{"formula": "bare wurtzite ZnO(10-10)", "case": "surface Zn atom (bonded to 3 O; 1.0 Å below the adsorbate-free surface's top heavy atom) beside the adsorbed product of the step Hf(NEtMe)4 → Hf(NEtMe)3* + NEtMe*, coverage 0.75 per nm²", "xc": "HSE06 ΔSCF on r2SCAN+rVV10 geometries", "remark": "its lab check passed, but had no case like this; its calibration, in a metal, may not carry over; the product may have lower forms", "Zn 2p3/2 binding energy (referenced to the vacuum level of the adsorbate-free surface, calibrated to one measured line) [eV]": 1026.92}
{"formula": "clean amorphous InGaZnO4 surface", "case": "surface Zn atom (bonded to 3 O, and to O of the adsorbate; 1.5 Å below the adsorbate-free surface's top heavy atom) beside intact adsorbed CO2, areal coverage of 0.86 per square nanometer", "xc": "r2SCAN ΔSCF on r2SCAN+rVV10 geometries", "remark": "its lab check passed, but had no case like this; one small patch, and a learned potential made the glass; its calibration, in a metal, may not carry over; a bond of the surface opens", "Zn 2p3/2 binding energy (referenced to the vacuum level of the adsorbate-free surface, calibrated to one measured line) [eV]": 1027.47}